Calculated properties

formula, symmetry, case, theory, remark, result
GaAl3P4, P-43m, "Ag on Al's site, an ordered alloy, in the growth that favours it most, with chemical potentials relative to the elements of 0 eV for Ag and -1.42 eV for Al", r2SCAN with HSE06 band edges + a polaron self-interaction correction, not checked against measurements, ΔEf(q = -1) with the Fermi energy at the VBM 3.08 eV; defect formation energy E^f for a mid-gap Fermi level 1.93 eV
ZrSiO4, I41/amd, "interstitial N, in the growth that favours it most, with chemical potentials relative to the elements of -1.03 eV for N", r2SCAN with HSE06 band edges, a lower state may be missing; not checked against measurements, ΔEf(q = +3) with the Fermi energy at the VBM 0.09 eV; ΔEf(q = +2) with the Fermi energy at the VBM 2.91 eV; ΔEf(q = 0) with the Fermi energy at the VBM 6.42 eV; ΔEf(q = -1) with the Fermi energy at the VBM 9.36 eV; defect formation energy E^f for a mid-gap Fermi level 6.14 eV
ordered In0.25Al0.75As, "P-43m, no. 215", "Pb_In, ordered alloy, at the chemical-potential limit that minimizes the defect formation energy, μ_Pb = -0.18 eV and μ_In = -0.77 eV referenced to the elements", r2SCAN with HSE06 band edges, not checked against measurements, ΔEf(q = +1) with the Fermi energy at the VBM -0.28 eV; ΔEf(q = 0) with the Fermi energy at the VBM 1.17 eV; ΔEf(q = -1) with the Fermi energy at the VBM 3.04 eV; defect formation energy E^f for a mid-gap Fermi level 0.80 eV
wurtzite CdS, -, "Br_S, dopant-favourable growth limit, (Δμ_Br, Δμ_S) = (-1.57, -1.57) eV with respect to the elements", r2SCAN+rVV10 with HSE06 band edges + a hydrogenic model with r2SCAN's band mass, not checked against measurements, ΔEf(q = 0) with the Fermi energy at the VBM 0.79 eV
rhombohedral LaAlO3, R-3c, "Au on La's site, in the growth that favours it most, with chemical potentials relative to the elements of 0 eV for Au and -8.14 eV for La", r2SCAN with HSE06 band edges, an unsure finite-size correction; not checked against measurements, ΔEf(q = -4) with the Fermi energy at the VBM 17.36 eV
hexagonal La2O3, -, "Co_i, Δμi = 0 for all elements, relative to the elemental phases", HSE06, a lower state may be missing; a hybrid suits this metal reservoir poorly; not checked against measurements, ΔEf(q = 0) with the Fermi energy at the VBM 3.44 eV; ΔEf(q = -1) with the Fermi energy at the VBM 7.80 eV; ΔEf(q = -3) with the Fermi energy at the VBM 17.73 eV
MgZnO2, Pmc21, "Zr on Mg's site, an ordered alloy, in the growth that favours it most, with chemical potentials relative to the elements of -4.68 eV for Zr and -2.66 eV for Mg", r2SCAN with HSE06 band edges, the host itself is unstable; the chemical potentials are unsure; an unsure finite-size correction; not checked against measurements, ΔEf(q = +2) with the Fermi energy at the VBM -4.47 eV; defect formation energy E^f for a mid-gap Fermi level -0.60 eV
zinc-blende ZnS, F-43m, "interstitial Na, in the growth that favours it most, with chemical potentials relative to the elements of -1.02 eV for Na", r2SCAN with HSE06 band edges, a lower state may be missing; not checked against measurements, ΔEf(q = +1) with the Fermi energy at the VBM -0.36 eV; defect formation energy E^f for a mid-gap Fermi level 1.33 eV